Computed values

r2SCAN+rVV10 gives Ba2GeP2 (P21/c) a magnetization M of 0.0 Bohr magnetons per atom.